Crystal, Symmetry, System, Theory, Result
rhombohedral Be3CdHg3S7, R3m, "+1% uniaxial strain along [0001], other dimensions held", r2SCAN, mean nearest-neighbor separation 2.275 angstrom; minimum first-shell coordination distance d_min of Hg 2.470 angstrom; maximum first-shell bond length around mercury 2.555 angstrom
hexagonal Pt2Zn4GaSi, P-6, -, r2SCAN, cell volume per atom 15 Å³/atom
monoclinic La7YO12, Pm, at 6 GPa, HSE06, calculated minimum direct band gap 4.001 eV; 50th-percentile optical transition energy 10.03 eV
PbTi2SnO6, Fm-3m, at 8 GPa, PBEsol, cell volume per atom 12 Å³/atom